r2SCAN meta-GGA run on TlAgSe2 (space group No. 166), ε_biax = -1.2% in the (11-20) plane (remark: without LO-TO splitting) finished: highest-frequency Γ mode without LO–TO splitting = 129 cm^-1
r2SCAN meta-GGA run on chalcopyrite CdGeP2, ε_biax = +1% in the (001) plane (remark: without LO-TO splitting) finished: highest-frequency Γ mode without LO–TO splitting = 379 cm^-1
PET-OMat-S (machine-learned potential) run on Ga5InN5Sb (space group No. 156) (remark: without LO-TO splitting) finished: highest-frequency Γ mode without LO–TO splitting = 692 cm^-1
SevenNet-0 (machine-learned potential) run on LaSrPS (space group No. 160) (remark: without LO-TO splitting) finished: highest-frequency Γ mode without LO–TO splitting = 245 cm^-1